[MACE-MPA-0 (machine-learned potential)] Mg₃Sn₃S₂Te₄ (P4mm): formation enthalpy = -0.59 eV/atom
[DFT-r2SCAN] Ni₂SiS₄ (Fd3̄m): formation enthalpy = -0.41 eV/atom
[SevenNet-0 (machine-learned potential)] intermetallic MnFePdNi (P2/m) (remark: not the ground state): formation enthalpy = -0.03 eV/atom
[DFT-r2SCAN] BaHOI (P6₃mc): formation enthalpy = -2.10 eV/atom